## Ag2GaBO4 (I-4)
phonons at Γ and the response to a field (r²SCAN) results
static permittivity, as AMSET was given it: 11.1
polar phonon's effective energy: 48 meV